First-principles data

## the aqueous cleavage of the Si-N bond of Si(NHSiH3)2F-NHSiH3 (a cluster model of silicon nitride) by water (helped by HF), 3 further explicit waters, etchant at 1 mol/L, associative path
LC-ωPBE-D3(BJ)/SMD//B3LYP-D4 results
remark: this method missed its lab check; the change with temperature is unreliable; ωB97M-V's Si-N barriers are far below those from measured etch rates
decadic logarithm of the Eyring–Polanyi rate per bond in s⁻¹ at 80 °C with etchant at 1 mol dm⁻³: 2.7

## SiCl2CH2CHCH2* on the Ni-terminated δ-Ni2Si(100) surface (axes b < a < c)
rev-vdW-DF2 results
Bader net charge Q_ads: -0.12 e
adsorption-induced work function shift Δφ for a surface area of 1.05 nm² per adsorbate: -0.11 eV
highest unscaled harmonic adsorbate frequency ω_max: 3111 1/cm

## an isolated pair of neutral Ti and Mn atoms, lowest electronic state found, relative to the separate atoms
scalar-relativistic Hartree-Fock results
remark: not checked against measurements
interatomic potential at 0.5 Å: 1034.7 eV
interatomic potential at 0.6 Å: 535.6 eV
interatomic potential at 0.7 Å: 287.5 eV
interatomic potential at 0.8 Å: 162.3 eV
interatomic potential at 0.9 Å: 97.08 eV
interatomic potential at 1 Å: 60.90 eV

## the Al vacancy on Al/Sc-terminated C15 Al2Sc(110), ideal cut, lowest-energy termination
GGA-PBEsol results
remark: the same calculation in r2SCAN missed its lab check on pure metals' adatoms; its lowest form is Al vacancy plus Al on Sc's site plus Sc on Al's site; this ideal face wouldn't be stable in equilibrium
Em∥, migration barrier in the [-110] direction: 0.71 eV
Ea of diffusion ∥ [-110], formation energy included, stoichiometric crystal at 300 °C: 1.65 eV
ETS − E(unreconstructed defect) for migration along [-110]: 0.70 eV
migration energy perpendicular to [-110]: 2.08 eV
E_f + Em, diffusion ⊥ [-110], stoichiometric, 300 °C: 3.02 eV
transition state energy ETS across [-110] with the unreconstructed defect as the energy zero: 2.08 eV

## monoclinic hafnium oxide in P21/c, pair made of C replacing O and a Li interstitial defect, ground-state configuration in each charge state
DD-r2SCAN results
remark: the supercell may bias an open shell's anisotropy; not checked against measurements
rate of change of formation energy with (001) in-plane biaxial tensile strain at charge 0: -128 meV/%
strain derivative of the defect formation energy under uniaxial tension along [100], charge state 0: -80 meV/%

## amorphous indium gallium zinc oxide with an atomic ratio of In:Ga:Zn = 1:1:4, O atom (bonded to 2 Ga and 1 Zn; 3.98 Å from the defect) at interstitial H (charge +1; as a hydroxyl; nearest metals Zn at 2.3 Å, Ga at 2.4 Å, Ga at 2.7 Å, Zn at 2.8 Å and Zn at 3.2 Å)
r²SCAN results
remark: not checked against measurements; a learned potential made the glass; includes a lasting rearrangement of the glass; without the cell's charged background, about 0.2 eV higher per unit of positive charge; with the core hole its sign may differ
O 1s BE shift (initial state only) vs. mean O BE of the defect-free film: 0.22 eV
initial-state ΔBE(O 1s) vs. the same atom without the defect: 0.27 eV

## amorphous Al2O3 surface at a coverage of 7.2 OH per nm², O atom (bonded to C and Hf; accepting an H bond from O; one of 2 alike) of intact adsorbed Hf(OMe)4, surface coverage 0.90 nm⁻²
r2SCAN on r2SCAN+rVV10 geometries results
remark: one small patch, and a learned potential made the glass; the surface is metastable, as it has a lower form; partly dissociated, with a bond stretched by over 18%; a bond of the surface opens
Bader charge on O in the ground state: -1.22 e
Q_Bader of O (final state, incl. core-hole charge): -0.71 e
adsorbate's uptake of Bader electrons in response to core ionisation (overstates the charge transfer): 0.16
spread of initial-state O 1s binding-energy shifts over like sites (maximum minus minimum): 0.21 eV

## regular O site near the interface between amorphous InGa3Zn2O8 and amorphous HfO2 on top of it, 2.0 Å into the amorphous HfO2 from interface 2, total charge +1, reaction: O-H → H on another O, sought towards the channel's middle
HSE06 + transition-state theory with a kT/h prefactor results
remark: one path at one site in one model; not checked against measurements
common logarithm of the forward rate coefficient in s⁻¹, with zero-point correction, at 125 °C: 1.0
common logarithm of the forward rate coefficient in s⁻¹, with zero-point correction, at 400 °C: 6.1
log10(k_reverse [s⁻¹]) at 125 °C, incl. ZPE: 7.9
log10(k_reverse [s⁻¹]) at 400 °C, incl. ZPE: 10.2